DFT results

transition-state theory on optB88-vdW//r2SCAN+rVV10 (no better than guessing on published processes) run on bare W(110) as against amorphous SiO₂ with 4.1 × 10¹⁴ OH/cm², initial uptake of RuO4 with no inhibitor, precursor gas at 10 Pa (remark: r2SCAN+rVV10 missed its lab check on sticking probabilities; first steps on ideal surfaces, not a film's selectivity; one patch of a glass that a learned potential made; the limits are for a further step that takes 1 s or no time; the slab has a lower form; this approach missed its lab check on selectivity; uptake on W(110) may be too high) finished: lower limit of log10 of the uptake rate on W(110) over that on SiO2 (150 °C) = 10.1, lower limit of log10 of the uptake rate on W(110) over that on SiO2 (250 °C) = 9.0, lower limit of log10 of the uptake rate on W(110) over that on SiO2 (350 °C) = 8.2, upper limit of log10 of the uptake rate on W(110) over that on SiO2 (150 °C) = 22.2, upper limit of log10 of the uptake rate on W(110) over that on SiO2 (250 °C) = 21.1, upper limit of log10 of the uptake rate on W(110) over that on SiO2 (350 °C) = 20.3